r2SCAN+rVV10 run on c(4×4)β reconstruction of clean GaAs(001), neutral Be atom on Ga's site, periodic surface cell, 1.28 nm² finished: mean length of the Be atom's bonds to the host (in the third atomic layer) = 2.23 Å, mean length of the Be atom's bonds to the host (in the fifth atomic layer) = 2.29 Å, mean length of the Be atom's bonds to the host (in the seventh atomic layer) = 2.27 Å, mean length of the Be atom's bonds to the host (in the ninth atomic layer) = 2.28 Å
r2SCAN+rVV10 run on clean GaN(0001) 2x2, Ga adatom model, neutral Be atom on Ga's site, periodic surface cell, 1.05 nm² (remark: includes a rearrangement of the surface; the polar slab has an unscreened field) finished: mean length of the Be atom's bonds to the host (in the top atomic layer (a site that bears an adatom)) = 1.70 Å